DFT results

crystal & symmetry & case & functional & remark & result \\
\hline
Rh5Ni & P-6m2 & - & PBEsol & - & density of states within about 0.2 eV of the Fermi energy 1.770 states/eV per atom \\
InAlPSb & Pmm2 & +1.2% uniaxial strain along [001] & PBEsol & - & minimum optical phonon frequency ω$_{min}$ at the Γ point (imaginary modes negative) 63.29 cm^-1 \\
ordered Sn$_{0.5}$Ge$_{0.5}$Se$_{0.5}$Te$_{0.5}$ & Pm & -0.8% uniaxial strain along [010] & HSE06@PBE & - & calculated lowest direct band-gap energy E$_{dir}$ 1.003 eV \\
ZrPbS$_2$Se$_2$ & - & freestanding sheet & PBE & doubtful & WF 6.09 eV \\